Q: What does PBE0-D3(BJ)/SMD//B3LYP-D4 give for Si–Si acid hydrolysis of Si(SiH3)2F-SiH3 (silicon cluster model, aqueous, with H3O⁺) (associative pathway, 3 additional explicit waters, etchant concentration 1 mol/L) (remark: this method missed its lab check; no saddle was found, so a constrained structure stands in for it; probably too high, as the hydronium must stay beside the bond)?
A: The ΔG‡(TS1) vs. separated reactants (Si–O formation, 25 °C) is 114.3 kJ mol⁻¹.

Task: estimate the PBE0-D3(BJ)/SMD//B3LYP-D4 result for the aqueous oxidation of the Si-Si bond of SiF3-SiH2BH3⁻ (a cluster model of boron-doped silicon) by peracetic acid (stepwise oxidative pathway, 1 M etchant, 3 added explicit waters) (remark: this method missed its lab check; in ωB97M-V/SMD it lies below a neighboring minimum, so is no barrier from that side).
Answer: Gibbs energy of activation for TS1 measured from the separated reactants (Si-O formation and H transfer, 25 °C) 45.0 kJ mol⁻¹

Q: What does PBE0-D3(BJ)/SMD//B3LYP-D4 give for the oxidative attack of peracetic acid on the Ge–Si bond of Ge(OH)3–SiH3 (a cluster mimicking SiGe) in aqueous medium (stepwise oxidative pathway, 1 M etchant, 3 added explicit waters) (remark: this method missed its lab check)?
A: The Gibbs energy of the first transition state relative to the separated reactants (Si-O forms, Ge-Si breaks and 3 H transfers, 25 °C) is 60.5 kJ/mol, the G(intermediate) − G(separated reactants) at 25 °C (bond cleaved, no new bond in its place) is 20.9 kJ mol⁻¹ and the Gibbs energy of the second transition state relative to the separated reactants (Ge-O forms, O-O breaks and H transfer, 25 °C) is 36.9 kJ/mol.

Task: estimate the ωB97M-V/SMD//B3LYP-D4 result for the aqueous cleavage of the Si-O bond of Si(OH)3-OH by H2PO4⁻ (3 further explicit waters, etchant at 1 mol/L, associative path) (remark: this method missed its lab check).
Answer: ΔG‡(TS1) vs. separated reactants (Si–O formation, 25 °C) 38.0 kJ mol⁻¹, G(first intermediate, adduct) − G(separated reactants) at 25 °C 36.0 kJ mol⁻¹, free energy of the second transition state (2 hydrogen transfers) with respect to the isolated reactants at 25 °C 58.2 kJ mol⁻¹, Gibbs free energy of the second intermediate (adduct) relative to the separated reactants at 25 °C 47.6 kJ mol⁻¹ and relative free energy ΔG of the adduct INT3 at 25 °C with the separated reactants as reference 45.2 kJ mol⁻¹

Q: What does LC-ωPBE-D3(BJ)/SMD//B3LYP-D4 give for the aqueous oxidation of the Si-Si bond of SiF3-SiH2BH3⁻ (a cluster model of boron-doped silicon) by H2O2 (stepwise oxidative pathway, 1 M etchant, 3 added explicit waters) (remark: this method missed its lab check; in ωB97M-V/SMD it lies below a neighboring minimum, so is no barrier from that side)?
A: The Gibbs energy of activation for TS1 measured from the separated reactants (Si-O formation and H transfer, 25 °C) is 51.3 kJ mol⁻¹.

Task: estimate the ωB97M-V/SMD//B3LYP-D4 result for aqueous Si–O cleavage of Si(OH)F2-OH by the HF/H3O⁺ pair (1 M pre-complexed etchant, +3 explicit H2O, associative route) (remark: this method missed its lab check).
Answer: Gibbs energy of activation for TS1 measured from the separated reactants (Si-F formation and H transfer, 25 °C) 44.8 kJ mol⁻¹, G(first intermediate, adduct) − G(separated reactants) at 25 °C 19.3 kJ mol⁻¹ and Gibbs free energy of the second intermediate (adduct) relative to the separated reactants at 25 °C 5.8 kJ mol⁻¹

Q: What does ωB97M-V/SMD//B3LYP-D4 give for the cleavage of the Si–N bond in the silicon nitride model cluster Si(NH2)2F-NHSiH3 by aqueous HF2⁻ in the presence of NH4⁺ (1 M pre-complexed etchant, +3 explicit H2O, associative route) (remark: this method missed its lab check; in ωB97M-V/SMD it lies below a neighboring minimum, so is no barrier from that side)?
A: The ΔG‡(TS1) vs. separated reactants (Si–F formation, 25 °C) is 23.5 kJ mol⁻¹.

Q: What does r2SCAN-D4/SMD//B3LYP-D4 give for the aqueous cleavage of the Ge-Ge bond of Ge(GeH3)(OH)2-GeH3 (a cluster model of germanium) by HF (4 further explicit waters, etchant at 1 mol/L, associative path) (remark: this method missed its lab check; in ωB97M-V/SMD it lies below a neighboring minimum, so is no barrier from that side)?
A: The Gibbs activation energy ΔG‡ of TS1 measured from the separate reactants (2 H transfers with formation of the Ge-F bond, 25 °C) is 37.4 kJ mol⁻¹ and the ΔG(TS3, H transfer) vs. separated reactants at 25 °C is 106.9 kJ mol⁻¹.